Computed values

compound; space group; case; theory; remark; result
zinc-blende Si0.5Ge0.5; F-43m; (V_Ge–V_Ge) defect complex, an ordered alloy, net spin 0 μB at charge 0 and 1 μB at charge -1; HSE06; "the same atoms are lower as another defect; the spin is unsure; may be a broken-symmetry spin state"; "mass-weighted displacement ΔQ between the charge states (0/-1) 2.36 amu^½ Å; largest displacement of an atom between the charge states (0/-1) 0.29 Å"
corundum (aluminium oxide); -; (Ga_Al–V_O) defect complex, net spin 1 μB at charge -1 and 0 μB at charge -2; HISS; -; "mass-weighted displacement ΔQ between the charge states (-1/-2) 3.49 amu^½ Å; largest displacement of an atom between the charge states (-1/-2) 0.36 Å"